DFT results

Au7Al3 (P63mc, #186), Hg on the Al site, 1/12 substitution by r2SCAN+SOC (remark: doubtful: it includes the strain energy of another functional's geometry) => substitution energy 1.23 eV
TiRh2 (Cmmm, #65) by HISS+SOC => calculated band gap 0.00 eV
ordered In0.5Ga1.5NAs(010) surface (Cm, #8), 5.4 Å thick film by HSE03 (remark: doubtful: it includes the strain energy of another functional's geometry) => surface energy 0.14 J/m2
Sr2SnO2S2 (C2/m, #12), Br on the S site, 1/8 substitution by HSE06 hybrid DFT => calculated widest gap near the Fermi level 2.963 eV, calculated gap between filled and empty levels 0.000 eV
AgZn2GaO4 (I-42m, #121), Co on the Ag site, 1/4 substitution by r2SCAN meta-GGA => lattice constant a 4.763 Å, lattice constant c 8.781 Å, mean distance from the doped site to its 4 nearest neighbours 2.042 Å, change in volume per atom -0.978 %
ordered GeSb2S0.5Te3.5 (Pm, #6), 2D slab, 2L by r2SCAN+rVV10 => cleavage energy 0.39 J/m2
SnGeSi4 (P3m1), In substituting for Ge (next to 1 Ge and 3 Si), 1 in 6 by DFT (PBEsol) => density of states within about 0.4 eV of the Fermi level 0.106 states/eV per atom
UO3(100) surface (P212121, #19), 10.4 Å thick film by HISS (remark: doubtful: it includes the strain energy of another functional's geometry) => surface energy 0.64 J/m2
CoPt2Cu(100) surface (I4/mmm, #139), 7.6 Å thick film by vdW-DF-C09 => density of states within about 0.2 eV of the Fermi level 1.482 states/eV per atom, spin polarisation near the Fermi level -62.71 %, largest spin moment on one atom 2.062 μB
Ge6STe5 (Pm, #6), neutral vacancy on the Te sublattice (site 4 of 5), supercell size: 24 atoms, reference: pure elements by MACE-MPA-0 (machine-learned potential) => formation energy 1.67 eV
AgGaSTe (I212121, #24) by PET-OMat-S (machine-learned potential) => shear modulus (Hill average) 14.02 GPa, Young's modulus (Hill average) 37.98 GPa, Poisson's ratio (Hill average) 0.354, longitudinal speed of sound in a polycrystal 3.437 km/s, transverse speed of sound in a polycrystal 1.632 km/s, elastic Debye temperature 183.1 K
In2Ga2N3As(010) surface (Cm, #8), 6.8 Å thick film by HSE06 hybrid DFT (remark: doubtful: it includes the strain energy of another functional's geometry) => surface energy 0.51 J/m2
NiWO4 (P2/c), H substituting for O (next to 1 Ni and 2 W), 12.5% H by PBEsol+DMFT (remark: not the ground state) => largest lasting moment of a d shell in the paramagnet 1.816 μB, largest instantaneous moment of a d shell 1.879 μB
Al2Si2O7 (P21/c, #14) by DFT (PBEsol) (remark: without LO-TO splitting) => highest zone-center phonon frequency 1196 cm-1
2H-NbSe2, Ru on the Nb site, 1/8 substitution by r2SCAN-L (remark: doubtful: it includes the strain energy of another functional's geometry) => substitution energy 0.88 eV
Li2NbF6(10-11) surface (P-31m, #162), 12.5 Å thick film by r2SCAN+rVV10 => density of states within about 0.2 eV of the Fermi level 1.086 states/eV per atom
Sc3Ga, (10-10) film, about 11 Å thick, with Fe for the outermost Sc by DFT (PBEsol) => work function 4.04 eV
YCoSi(100) surface (P4/nmm, #129), 7.8 Å thick film by HSE06 hybrid DFT => calculated band gap 0.00 eV
PtNi3Si4 (P21/m, #11) by r2SCAN meta-GGA => shortest distance between two atoms 2.221 Å
ZrNiSi(100) surface (Imm2, #44), 7.8 Å thick film by DFT (PBEsol) => density of states within about 0.2 eV of the Fermi level 0.777 states/eV per atom
HfZrMoN3 (P63mc, #186), O on the N site (next to 3 Hf and 3 Mo), 1/24 substitution by HSE06 hybrid DFT => density of states within about 0.4 eV of the Fermi level 0.284 states/eV per atom
CaIr2Sn2 (Cmme), Sr substituting for Ca, 1 in 6 by DFT (PBEsol) => density of states within about 0.4 eV of the Fermi level 0.475 states/eV per atom
Sr2CaPt7Si2 (C2/m, #12), neutral vacancy on the Si sublattice, supercell size: 36 atoms, reference: pure elements by HSE06 hybrid DFT (remark: doubtful: it includes the strain energy of another functional's geometry) => formation energy 1.75 eV
HfZrTa2Si2 (I4mm) by r2SCAN+SOC (remark: doubtful: it includes the strain energy of another functional's geometry) => formation energy -0.73 eV/atom